compound  space group  case  method  remark  result
sapphire (Al2O3)  -  nitrogen–copper defect pair (N_O–Cu_i), charge -1, spin 1/2, about C1 symmetry, nucleus: O with 4 Al at 1.81 to 2.08 Å and 1 Cu at 2.29 Å, 2.08 Å from the atom with the most spin  r2SCAN on HSE06 geometries  this charge is never the stable one  ¹⁷O quadrupole coupling constant 2.34 MHz; local spin population from Voronoi analysis 0.091 electrons
ordered Hf0.5Zr0.5O2  #7  fluorine–gallium defect pair (F_O–Ga_Hf), polar orthorhombic phase, Hf and Zr in alternate (001) planes, charge +1, spin 1/2, on the O site with 2 Hf and 1 Zr at a mean 2.11 Å, about C1 symmetry, nucleus: O with 1 Ga at 2.02 Å, 1 Zr at 2.37 Å and 1 Hf at 2.40 Å, with the most spin  r2SCAN on HSE06 geometries  a lower, rearranged state exists  ¹⁷O quadrupole coupling constant -12.3 MHz; local spin population from Voronoi analysis 0.803 electrons
bixbyite In2O3  Ia-3  N on O's site next to N on O's site, charge +2, spin 1, about C2 symmetry, nucleus: O with 4 In at 2.10 to 2.28 Å, 3.25 Å from the atom with the most spin, mean of 2 alike  r2SCAN on HSE06 geometries  -  ¹⁷O quadrupole coupling constant -1.55 MHz; local spin population from Voronoi analysis 0.015 electrons
beta-Ga2O3  -  iron–zinc defect pair (Fe_Ga–Zn_Ga), charge -1, spin 5/2, on the Ga site with 4 O at a mean 1.84 Å and the Ga site with 6 O at a mean 2.00 Å, about C1 symmetry, nucleus: O with 3 Ga at 1.86 to 2.08 Å and 1 Fe at 2.07 Å, 2.07 Å from the atom with the most spin  r2SCAN on HSE06 geometries  -  ¹⁷O quadrupole coupling constant -2.72 MHz; local spin population from Voronoi analysis 0.089 electrons
MgO  Fm-3m  Na on Mg's site next to a vacancy of O, charge 0, spin 1/2, about C4v symmetry, nucleus: O with 6 Mg at 2.09 to 2.14 Å, 3.67 Å from the atom with the most spin, mean of 4 alike  DD-PBE0 on HSE06 geometries  the sign means little, as η is near 1  ¹⁷O quadrupole coupling constant -0.56 MHz
antiferrodistortive SrTiO3  -  palladium atom occupying a titanium lattice site, charge -1, spin 1/2, about C1 symmetry, nucleus: O with 1 Ti at 1.93 Å, 1 Pd at 2.00 Å and 4 Sr at 2.65 to 2.83 Å, 2.0 Å from the atom with the most spin  r2SCAN on HSE06 geometries  some of the distortion may be the host's own  ¹⁷O quadrupole coupling constant -5.78 MHz; local spin population from Voronoi analysis 0.018 electrons
Hf1 O4 Si1  #141  antimony atom occupying a hafnium lattice site, charge 0, spin 1/2, about D2d symmetry, nucleus: O with 1 Si at 1.62 Å and 2 Hf at 2.11 to 2.27 Å, 4.54 Å from the atom with the most spin, mean of 4 alike  PBEsol on HSE06 geometries  this charge is never the stable one; the sign means little, as η is near 1  ¹⁷O quadrupole coupling constant -2.60 MHz
anatase (TiO2)  -  vanadium atom occupying a titanium lattice site, charge +2, spin 1/2, about C1 symmetry, nucleus: O with 1 V at 1.91 Å and 2 Ti at 1.99 to 2.01 Å, 2.64 Å from the atom with the most spin  r2SCAN on HSE06 geometries  a lower, rearranged state exists  ¹⁷O quadrupole coupling constant -2.25 MHz; local spin population from Voronoi analysis 0.050 electrons
m-ZrO2  -  hafnium–magnesium defect pair (Hf_Zr–Mg_Zr), charge -1, spin 1/2, about C1 symmetry, nucleus: O with 3 Zr at 2.03 to 2.18 Å, 2.87 Å from the atom with the most spin  r2SCAN on HSE06 geometries  this charge is never the stable one  ¹⁷O quadrupole coupling constant -1.06 MHz; local spin population from Voronoi analysis 0.039 electrons
alpha-quartz SiO2  -  hafnium–zirconium defect pair (Hf_Si–Zr_Si), charge +1, spin 1/2, about C1 symmetry, nucleus: O with 1 Hf at 2.08 Å and 1 Zr at 2.19 Å, with the most spin  r2SCAN on HSE06 geometries  -  ¹⁷O quadrupole coupling constant -14.3 MHz; local spin population from Voronoi analysis 0.839 electrons
monoclinic HfO2  P21/c  C on O's site next to Ti on Hf's site, charge +1, spin 1/2, on the O site with 3 Hf at a mean 2.08 Å, about C1 symmetry, nucleus: O with 2 Hf at 2.01 to 2.02 Å and 1 Ti at 2.23 Å, 2.59 Å from the atom with the most spin  DD-PBE0 on HSE06 geometries  this charge is never the stable one; the sign means little, as η is near 1  ¹⁷O quadrupole coupling constant 0.68 MHz
cubic Y2O3  #206  fluorine–nitrogen defect pair (F_O–N_O), charge -1, spin 1/2, about C1 symmetry, nucleus: O with 4 Y at 2.21 to 2.30 Å, 4.56 Å from the atom with the most spin  DD-PBE0 on HSE06 geometries  this charge is never the stable one; the sign means little, as η is near 1  ¹⁷O quadrupole coupling constant 1.11 MHz
O1 Zn1  -  magnesium–tin defect pair (Mg_Zn–Sn_Zn), charge +1, spin 1/2, about Cs symmetry, nucleus: O with 1 Mg at 1.96 Å and 3 Zn at 1.97 to 2.02 Å, 3.18 Å from the atom with the most spin  r2SCAN on HSE06 geometries  probably depends on the cell's size  ¹⁷O quadrupole coupling constant 2.06 MHz; local spin population from Voronoi analysis 0.012 electrons
A-La2O3  -  silicon–vacancy defect pair (Si_La–V_La), charge -1, spin 1/2, about C1 symmetry, nucleus: O with 1 O at 2.40 Å and 4 La at 2.40 to 2.51 Å, 2.4 Å from the atom with the most spin  r2SCAN on HSE06 geometries  this charge is never the stable one  ¹⁷O quadrupole coupling constant -4.43 MHz; local spin population from Voronoi analysis 0.270 electrons
Ga1 In1 O4 Zn1  #10  cobalt atom occupying a gallium lattice site, Ga and Zn ordered in rows, charge -1, spin 3/2, about Cs symmetry, nucleus: O with 1 Ga at 1.85 Å, 2 Zn at 1.95 to 2.19 Å and 1 Co at 2.02 Å, 2.02 Å from the atom with the most spin, mean of 2 alike  r2SCAN on HSE06 geometries  -  ¹⁷O quadrupole coupling constant 3.73 MHz; local spin population from Voronoi analysis 0.057 electrons
ZrSiO4  I41/amd  F on O's site next to F on O's site, charge +1, spin 1/2, about C2 symmetry, nucleus: O with 1 Si at 1.61 Å and 2 Zr at 2.14 to 2.20 Å, 2.14 Å from the atom with the most spin, mean of 2 alike  r2SCAN on HSE06 geometries  this charge is never the stable one; the sign means little, as η is near 1  ¹⁷O quadrupole coupling constant -2.67 MHz